First-principles data

Task: estimate the RPBE result for a 4-atom Ti cluster on bare CoSi₂(111), ending in a Si-Co-Si trilayer (most stable cluster geometry obtained, surface reaction not included) (remark: the same calculation in r2SCAN+rVV10 missed its lab check; the flat form isn't level).
Answer: energy gain per atom on clustering of isolated adatoms (positive if clustering is favorable) -0.90 eV, excess energy per atom relative to the bulk metal -0.30 eV, per-atom atomisation energy of the adsorbed cluster into gas-phase atoms, leaving the clean slab 5.11 eV and energy to split into supported clusters of 2 and 2 atoms 0.21 eV

Task: estimate the DFT (PBEsol) result for a supported 5-atom Mn cluster on adsorbate-free C54-TiSi₂(001) (most stable cluster geometry obtained, surface reaction not included) (remark: the same calculation in r2SCAN+rVV10 missed its lab check; rests on an intact structure that is metastable against reacting with the surface; the thin slab distorts; the surface is metastable, as it has a lower form).
Answer: energy gain per atom on clustering of isolated adatoms (positive if clustering is favorable) 0.60 eV, energy to remove one atom from the cluster as an isolated adatom 0.55 eV, per-atom atomisation energy of the adsorbed cluster into gas-phase atoms, leaving the clean slab 3.68 eV and energy to split into supported clusters of 3 and 2 atoms 0.29 eV

Q: What does r2SCAN+rVV10 give for a 3-atom Sb cluster on monolayer 1T-HfS2 (lowest form found, unreacted with the surface) (remark: this method missed its lab check)?
A: The energy gain per atom on clustering of isolated adatoms (positive if clustering is favorable) is 1.57 eV, the energy to remove one atom from the cluster as an isolated adatom is 2.52 eV and the per-atom atomisation energy of the adsorbed cluster into gas-phase atoms, leaving the clean slab is 2.05 eV.

Task: estimate the RPBE result for a supported Sn_4 cluster on bare TiC(100) (most stable cluster geometry obtained, surface reaction not included) (remark: the same calculation in r2SCAN+rVV10 missed its lab check).
Answer: energy gain per atom on clustering of isolated adatoms (positive if clustering is favorable) 0.89 eV, energy to remove one atom from the cluster as an isolated adatom 1.25 eV, per-atom atomisation energy of the adsorbed cluster into gas-phase atoms, leaving the clean slab 3.04 eV and energy to split into supported clusters of 2 and 2 atoms 1.18 eV

Task: estimate the rev-vdW-DF2 result for a 3-atom Al cluster on bare InP(110) (lowest form found, unreacted with the surface) (remark: the same calculation in r2SCAN+rVV10 missed its lab check; may include a change of the surface itself; the intact adatom is only metastable; the flat form isn't level).
Answer: energy gain per atom on clustering of isolated adatoms (positive if clustering is favorable) 0.31 eV and energy to remove one atom from the cluster as an isolated adatom 0.73 eV

Q: What does HSE06+D3(BJ)//r2SCAN+rVV10 give for a 4-atom platinum nucleus on the surface of monolayer MoSe₂ (most stable cluster geometry obtained, surface reaction not included) (remark: the same calculation in r2SCAN+rVV10 missed its lab check)?
A: The energy gain per atom on clustering of isolated adatoms (positive if clustering is favorable) is 0.67 eV, the per-atom atomisation energy of the adsorbed cluster into gas-phase atoms, leaving the clean slab is 3.62 eV and the energy to split into supported clusters of 2 and 2 atoms is 2.51 eV.

Q: What does RPBE give for Zn5 cluster on Ta(110) (most stable cluster geometry obtained, surface reaction not included) (remark: the same calculation in r2SCAN+rVV10 missed its lab check)?
A: The energy gain per atom on clustering of isolated adatoms (positive if clustering is favorable) is 0.01 eV, the energy to remove one atom from the cluster as an isolated adatom is -0.03 eV, the excess energy per atom relative to the bulk metal is -0.45 eV, the per-atom atomisation energy of the adsorbed cluster into gas-phase atoms, leaving the clean slab is 1.19 eV and the energy to split into supported clusters of 3 and 2 atoms is 0.05 eV.

Q: What does RPBE give for a supported Nb_3 cluster on bare TaC(100) (most stable cluster geometry obtained, surface reaction not included) (remark: the same calculation in r2SCAN+rVV10 missed its lab check)?
A: The energy gain per atom on clustering of isolated adatoms (positive if clustering is favorable) is 1.06 eV, the energy to remove one atom from the cluster as an isolated adatom is 1.19 eV, the excess energy per atom relative to the bulk metal is 1.36 eV and the per-atom atomisation energy of the adsorbed cluster into gas-phase atoms, leaving the clean slab is 5.02 eV.

Task: estimate the r2SCAN+rVV10 result for Ti5 cluster on Pt(111) (most stable cluster geometry obtained, surface reaction not included) (remark: this method missed its lab check; a larger cell may hold a lower, longer shape; the program warned about an electronic state).
Answer: energy gain per atom on clustering of isolated adatoms (positive if clustering is favorable) -0.87 eV, excess energy per atom relative to the bulk metal -0.91 eV and per-atom atomisation energy of the adsorbed cluster into gas-phase atoms, leaving the clean slab 5.79 eV

Task: estimate the rev-vdW-DF2 result for Sn_4 on β-Si₃N₄(101̄0) (4.5 NH₂ nm⁻² and 4.5 NH nm⁻²) (most stable cluster geometry obtained, surface reaction not included) (remark: the same calculation in r2SCAN+rVV10 missed its lab check; may include a change of the surface itself).
Answer: energy gain per atom on clustering of isolated adatoms (positive if clustering is favorable) 1.29 eV, energy to remove one atom from the cluster as an isolated adatom 2.38 eV and energy to split into supported clusters of 2 and 2 atoms 2.07 eV

Task: estimate the DFT (PBEsol) result for a 5-atom Mg cluster on bare β-Mo₂N(001) (most stable cluster geometry obtained, surface reaction not included) (remark: the same calculation in r2SCAN+rVV10 missed its lab check; a larger cell may hold a lower, longer shape).
Answer: energy gain per atom on clustering of isolated adatoms (positive if clustering is favorable) 0.31 eV, energy to remove one atom from the cluster as an isolated adatom 0.37 eV, excess energy per atom relative to the bulk metal -0.44 eV, per-atom atomisation energy of the adsorbed cluster into gas-phase atoms, leaving the clean slab 2.16 eV and energy to split into supported clusters of 3 and 2 atoms 0.68 eV

Q: What does DFT (PBEsol) give for a 5-atom Sb cluster on bare Si(100), with buckled dimers (p(2×2)) (lowest form found, unreacted with the surface) (remark: the same calculation in r2SCAN+rVV10 missed its lab check; the intact adatom is only metastable)?
A: The energy gain per atom on clustering of isolated adatoms (positive if clustering is favorable) is 0.28 eV and the energy to remove one atom from the cluster as an isolated adatom is -0.51 eV.

Task: estimate the rev-vdW-DF2 result for the Ni_5 cluster supported on bare rutile TiO₂(110) (most stable cluster geometry obtained, surface reaction not included) (remark: the same calculation in r2SCAN+rVV10 missed its lab check; the program warned about an electronic state; depends on the slab's thickness).
Answer: energy gain per atom on clustering of isolated adatoms (positive if clustering is favorable) 0.65 eV, energy to remove one atom from the cluster as an isolated adatom 1.27 eV, excess energy per atom relative to the bulk metal 1.47 eV, per-atom atomisation energy of the adsorbed cluster into gas-phase atoms, leaving the clean slab 3.40 eV and energy to split into supported clusters of 3 and 2 atoms 1.87 eV

Task: estimate the DFT (PBEsol) result for a 2-atom Sn cluster on monolayer h-BN (lowest form found, unreacted with the surface) (remark: the same calculation in r2SCAN+rVV10 missed its lab check).
Answer: energy gain per atom on clustering of isolated adatoms (positive if clustering is favorable) 1.01 eV and energy to remove one atom from the cluster as an isolated adatom 2.03 eV

Task: estimate the HSE06+D3(BJ)//r2SCAN+rVV10 result for a supported Sb_2 cluster on 1L PtSe₂ (1T polytype) (most stable cluster geometry obtained, surface reaction not included) (remark: the same calculation in r2SCAN+rVV10 missed its lab check; the intact adatom is only metastable).
Answer: energy gain per atom on clustering of isolated adatoms (positive if clustering is favorable) 1.09 eV and energy to remove one atom from the cluster as an isolated adatom 2.18 eV

Q: What does rev-vdW-DF2 give for a supported Fe_6 cluster on bare MgO(100) (most stable cluster geometry obtained, surface reaction not included) (remark: the same calculation in r2SCAN+rVV10 missed its lab check)?
A: The energy gain per atom on clustering of isolated adatoms (positive if clustering is favorable) is 1.66 eV, the energy to remove one atom from the cluster as an isolated adatom is 2.33 eV, the excess energy per atom relative to the bulk metal is 1.93 eV, the per-atom atomisation energy of the adsorbed cluster into gas-phase atoms, leaving the clean slab is 3.11 eV and the energy to split into supported clusters of 3 and 3 atoms is 3.65 eV.

Task: estimate the HSE06+D3(BJ)//r2SCAN+rVV10 result for Ir_n (n = 4) on a fluorinated α-Al₂O₃(0001) slab with 15.3 bridging F per nm² (most stable cluster geometry obtained, surface reaction not included) (remark: the same calculation in r2SCAN+rVV10 missed its lab check).
Answer: energy gain per atom on clustering of isolated adatoms (positive if clustering is favorable) 2.70 eV, per-atom atomisation energy of the adsorbed cluster into gas-phase atoms, leaving the clean slab 3.05 eV and energy to split into supported clusters of 2 and 2 atoms 4.27 eV

Q: What does r2SCAN+rVV10 give for Mg4 cluster on Ru(0001) (most stable cluster geometry obtained, surface reaction not included) (remark: this method missed its lab check; the program warned about an electronic state)?
A: The energy gain per atom on clustering of isolated adatoms (positive if clustering is favorable) is -0.11 eV, the energy to remove one atom from the cluster as an isolated adatom is -0.18 eV, the excess energy per atom relative to the bulk metal is -0.77 eV, the per-atom atomisation energy of the adsorbed cluster into gas-phase atoms, leaving the clean slab is 2.59 eV and the energy to split into supported clusters of 2 and 2 atoms is -0.23 eV.

Q: What does rev-vdW-DF2 give for a 2-atom Bi cluster on bare GaAs(110) (lowest form found, unreacted with the surface) (remark: the same calculation in r2SCAN+rVV10 missed its lab check)?
A: The energy gain per atom on clustering of isolated adatoms (positive if clustering is favorable) is 0.29 eV, the energy to remove one atom from the cluster as an isolated adatom is 0.59 eV and the per-atom atomisation energy of the adsorbed cluster into gas-phase atoms, leaving the clean slab is 2.34 eV.

Task: estimate the DFT (PBEsol) result for a 4-atom Ag cluster on monolayer 1T-SnS2 (lowest form found, unreacted with the surface) (remark: the same calculation in r2SCAN+rVV10 missed its lab check).
Answer: energy gain per atom on clustering of isolated adatoms (positive if clustering is favorable) 0.18 eV, energy to remove one atom from the cluster as an isolated adatom 0.48 eV, excess energy per atom relative to the bulk metal 0.96 eV, per-atom atomisation energy of the adsorbed cluster into gas-phase atoms, leaving the clean slab 2.12 eV and energy to split into supported clusters of 2 and 2 atoms 1.54 eV

Q: What does RPBE give for Rh_2 on F-terminated TiN(111), F filling every site of the next N layer (most stable structure found, including reactions with the surface) (remark: the same calculation in r2SCAN+rVV10 missed its lab check; it reacts with the surface, and a lower structure may well be missing; an idealized termination)?
A: The energy gain per atom on clustering of isolated adatoms (positive if clustering is favorable) is -0.08 eV.

Q: What does r2SCAN+rVV10 give for a 6-atom Co cluster on the bare α-MoO₃(010) surface (most stable cluster geometry obtained, surface reaction not included) (remark: this method missed its lab check; an atom lies within the surface; includes the cost of raising sunken adatoms to the surface; the flat form isn't level)?
A: The energy gain per atom on clustering of isolated adatoms (positive if clustering is favorable) is -0.69 eV.

Q: What does RPBE give for Au_2/(2×1)-O/W(110) (θ_O = 0.5 ML, O at 3-fold hollow sites) (most stable cluster geometry obtained, surface reaction not included) (remark: the same calculation in r2SCAN+rVV10 missed its lab check)?
A: The energy gain per atom on clustering of isolated adatoms (positive if clustering is favorable) is 0.03 eV, the energy to remove one atom from the cluster as an isolated adatom is 0.05 eV, the excess energy per atom relative to the bulk metal is 0.06 eV and the per-atom atomisation energy of the adsorbed cluster into gas-phase atoms, leaving the clean slab is 2.40 eV.

Task: estimate the r2SCAN+rVV10 result for a 5-atom zinc nucleus on the surface of monolayer WS₂ (most stable cluster geometry obtained, surface reaction not included) (remark: this method missed its lab check; a larger cell may hold a lower, longer shape).
Answer: energy gain per atom on clustering of isolated adatoms (positive if clustering is favorable) 0.34 eV, energy to remove one atom from the cluster as an isolated adatom 0.39 eV, excess energy per atom relative to the bulk metal 1.18 eV, per-atom atomisation energy of the adsorbed cluster into gas-phase atoms, leaving the clean slab 0.51 eV and energy to split into supported clusters of 3 and 2 atoms 0.71 eV